intermetallic UCoSn in P-62m, hexagonal, (10-10) slab, 6.0 Å film | DFT-PBEsol | work function 3.27 eV
intermetallic PtCuZn3 in C2/c, monoclinic, (001) slab, 6.5 Å film | DFT-HSE06 | work function 4.60 eV
intermetallic Ta2Rh3 in Fdd2, orthorhombic, (010) slab, 6.6 Å film | DFT-r2SCAN | work function 4.49 eV
CoAuSn6 in R-3, (10-10) surface, 9.1 Å film | DFT-HSE06 (remark: doubtful: the cells may differ in a second way, such as a distortion that only some of them made, so their differences needn't come from the stated change) | work function 4.09 eV
magnesium palladium aluminum germanide (Mg3PdAl3Ge2) in P-62m, hexagonal, (10-10) slab, 17.5 Å film | DFT-r2SCAN | work function 3.93 eV
IrPd3As8 in R-3, (0001) surface, 10.4 Å film | DFT-r2SCAN | work function 4.88 eV
intermetallic Sc3AuIn2 in P4/mmm, tetragonal, (110) slab, 9.4 Å film | DFT-HSE06 | work function 3.87 eV
Ga3P2As in C2/m, monoclinic, (001) slab, 10.0 Å film | HISS+SOC (remark: doubtful) | work function 4.59 eV
Nb2IrS6 in C2/m, sheet, 2 layers | vdW-DF (remark: doubtful) | work function 5.13 eV
intermetallic Mn4GaAl5 in C2/m, monoclinic, (100) slab, 17.7 Å film | optPBE-vdW | work function 4.62 eV
intermetallic Sr2PdGa3 in P-6m2, hexagonal, (11-20) slab, 6.5 Å film | DFT-PBEsol | work function 3.57 eV
scandium nickel silicide (Sc2Ni6Si) in C2/m, monoclinic, (100) slab, 8.3 Å film | DFT-PBEsol | work function 4.09 eV
Zr2TiN in P63/mmc, (11-20) surface, 4.8 Å film | HISS | work function 3.01 eV
intermetallic Ag4Cu, film with its surfaces parallel to the (001) planes, about 11 Å thick ({103} on the underlying tetragonal axes), with Au for the outermost Ag | DFT-PBEsol | work function 4.95 eV
Nb2RhS6, sheet | DFT-PBEsol | work function 5.92 eV
Sc4GeS3, film with its surfaces parallel to the (100) planes, about 8 Å thick, with In for the outermost Sc | DFT-r2SCAN | work function 3.77 eV
intermetallic CrRu3 in P6_3/mmc, hexagonal, (10-10) slab, 11.5 Å film | DFT-PBEsol | work function 4.88 eV
LaV6Sn6 in P6/mmm, (10-11) surface, 8.4 Å film | DFT-PBEsol | work function 4.48 eV
In5Ge, (010) film, about 8 Å thick, with Ga for the outermost In | DFT-PBEsol | work function 4.21 eV
intermetallic BaMg2Au in R3m, rhombohedral, (11-20) slab, 7.2 Å film | DFT-PBEsol | work function 2.60 eV
intermetallic CaZnGa3 in I-4m2, tetragonal, (100) slab, 6.2 Å film | DFT-r2SCAN | work function 4.02 eV
scandium cobalt germanide (ScCo6Ge6) in P6/mmm, hexagonal, (10-11) slab, 11.3 Å film | DFT-r2SCAN | work function 4.91 eV
intermetallic CrPt5 in Cmmm, orthorhombic, (010) slab, 17.5 Å film | HISS (remark: doubtful) | work function 5.55 eV
intermetallic Ti3MoAl2 in P-3m1, trigonal, (11-20) slab, 8.9 Å film | DFT-HSE06 | work function 4.73 eV
intermetallic Fe2Pt3 in Fdd2, orthorhombic, (010) slab, 9.7 Å film | DFT-r2SCAN (remark: doubtful: the cells may differ in a second way, such as a distortion that only some of them made, so their differences needn't come from the stated change) | work function 4.56 eV
intermetallic PtCu4, film with its surfaces parallel to the (001) planes, about 7 Å thick, with Co for the outermost Cu | DFT-HSE06 | work function 4.50 eV
intermetallic PtCu3 in I4/mmm, tetragonal, (100) slab, 3.7 Å film | DFT-PBEsol | work function 5.07 eV
intermetallic Ti5RhPd4 in P4/mmm, tetragonal, (110) slab, 8.0 Å film | DFT-PBEsol | work function 4.26 eV
yttrium scandium nitride (Y5ScN6) in C2/m, monoclinic, (010) slab, 5.1 Å film | r2SCAN+rVV10 | work function 2.79 eV
intermetallic Zr2Zn3 in Fdd2, orthorhombic, (100) slab, 4.6 Å film | DFT-PBEsol | work function 4.26 eV
Ti3Mo3Ge2Si in P-62m, hexagonal, (10-10) slab, 6.0 Å film | r2SCAN+SOC | work function 4.17 eV
Mo3N2 in R-3c, (10-11) surface, 6.2 Å film | r2SCAN+SOC | work function 4.05 eV